crystal & symmetry & system & theory & calculated Eg [eV] \\
\hline
(001)-oriented ordered Sn₀.₂₅Si₀.₇₅ surface & Cmcm & 8.0 Å film with H-terminated surfaces & GGA-PBEsol & 1.09 \\